{"formula": "hydroxylated α-cristobalite SiO₂(101) (single silanols, 4.9 OH/nm²)", "case": "band of the C-H stretch of CH2 bonded to C and N (the lower in wavenumber of 2 such; one mode per cell) at the reacting site after the step O-H* + SiMe3(NEt2) → O-SiMe2(NEt2)* + CH4, 1.6 nm² supercell", "xc": "r2SCAN+rVV10", "remark": "such values missed their lab check in r2SCAN+rVV10; the product may have lower forms", "harmonic vibrational wavenumber ν̃ [1/cm]": 2976, "anharmonicity-corrected wavenumber (Morse model) [1/cm]": 2840, "ν̃_harm with H replaced by ²H [1/cm]": 2173}
{"formula": "amorphous GaZnO_x (Ga/Zn = 1/5)", "case": "O atom (bonded to 1 Ga and 2 Zn; 3.65 Å from the defect) at an O vacancy holding two H (charge +2; as one H on metal and a hydroxyl; the missing O was bonded to 2 Ga and 1 Zn; nearest metals Ga at 1.7 Å, Zn at 2.0 Å, Ga at 2.9 Å, Zn at 3.0 Å and Ga at 3.3 Å)", "xc": "HSE06 on r2SCAN geometries", "remark": "such values missed their lab check; a learned potential made the glass", "¹⁷O C_Q [MHz]": 4.83}